Ag2SiS3 (P21/c): theory against experiment

Density: calculated: r2SCANh 4.37 g/cm³; r2SCAN+rVV10 4.49 g/cm³; DFT-r2SCAN 4.38 g/cm³; r2SCAN+D4 4.48 g/cm³; DFT-HSE06 4.25 g/cm³; DFT-PBEsol 4.584 g/cm³ | measured: 4.3988 g/cm³ (monoclinic, calculated from X-ray cell)